[r²SCAN+rVV10 with HSE06 band edges] strontium terbium aluminum selenide Sr2TbAlSe5 in Cmc2_1, strontium antisite on the terbium site, growth conditions giving the lowest defect formation energy (remark: further charges may be stable): formation energy with Fermi level in mid gap = 0.48 eV
[r²SCAN+rVV10] palladium nitrate in P2_1/c, electron self-trapping: trapping energy = 0.65 eV, level below conduction band = 1.26 eV, distortion energy = 0.61 eV, hopping barrier = 0.24 eV
[HSE06] Mg2OSe in Pmmn, substitutional nitrogen on the oxygen site (remark: further charges may be stable): transition level above valence band (+1/-1) = 0.67 eV, transition level below conduction band (+1/-1) = 2.90 eV
[r2SCAN] strontium scandium aluminum oxide Sr6Sc2Al4O15 in C2, (100) surface, terminated by O over O and Al, from the bulk band edges: ionization energy = 6.73 eV
[r2SCAN] delta-NiIn in Pm-3m, (100) surface, ending in half a plane of Ni over In: work function = 4.36 eV
[r²SCAN+rVV10 with HSE06 band edges] Ba2SiSe4 in P2_1/m, substitutional aluminum on the silicon site (remark: further charges may be stable): transition level above valence band (0/-1) = 0.95 eV, transition level below conduction band (0/-1) = 2.29 eV
[r²SCAN+rVV10 with HSE06 band edges] Ga3CuAs2Te2 in P-4m2, substitutional silicon on the gallium site, Wyckoff 1d, x = 0, y = 0, z = 0.5: transition level above valence band (+1/0) = 0.92 eV, transition level below conduction band (+1/0) = 0.01 eV
[r²SCAN+rVV10] vanadium telluride V3Te2 in I4/mmm: exfoliation energy = 28.0 meV/Å², exfoliation energy = 62 meV/atom, layer states at Fermi level = 0.34 per eV per atom, layer work function = 4.03 eV, layer net moment = 0.84 μB per formula unit
[r2SCAN] intermetallic ZrAuGa in P-6m2, (10-11) surface, terminated by Ga over Zr and, on the other side, terminated by Au over Zr: mean surface energy = 1.78 J/m², mean tensile surface stress averaged over directions = 0.9 N/m
[r2SCAN] Cu2CdSi0.25Ge0.75S4 in Pmn2_1, random solid solution: mean nearest neighbour distances (Si–S) = 2.15 Å, mean nearest neighbour distances (Ge–S) = 2.25 Å
[r2SCAN] gallium nitride, nitrogen vacancy neighboring substitutional arsenic on the nitrogen site: metastable transition level above valence band (+3/+2) = -0.10 eV, metastable transition level above valence band (+2/+1) = -0.08 eV
[r²SCAN+rVV10 with HSE06 band edges] barium phosphide BaP3 in C2/m, substitutional selenium on the phosphorus site, Wyckoff site 8j, x = 0.08, y = 0.27, z = 0.71, optimal growth conditions for forming the defect: formation energy with Fermi level in mid gap = 1.45 eV
[HSE06] RhPS in Pca21, (001) surface, ending in P over Rh, from the bulk band edges: electron affinity = 4.48 eV
[r²SCAN+rVV10 with HSE06 band edges] ordered Mg0.8Zn0.2Se in R3m, selenium antisite on the zinc site: unpaired electrons (charge +2) = 0.00, unpaired electrons (charge +1) = 1, unpaired electrons (charge 0) = 0.00, unpaired electrons (charge -1) = 1, unpaired electrons (charge -2) = 0.00
[r2SCAN] hafnium oxide in Pca2_1, hafnium vacancy (remark: the host may rearrange around v_Hf(-1); v_Hf can rearrange into a lower defect): transition level above valence band (-1/-2) = 1.10 eV
[r²SCAN with HSE06 band edges] Be2SnSiAs4 in I-4, Li on Be's site, site 2c at 0 0.5 0.25, in the growth that favours it most: formation energy with Fermi level at valence band top (charge 0) = 0.97 eV, formation energy with Fermi level at valence band top (charge -1) = 1.00 eV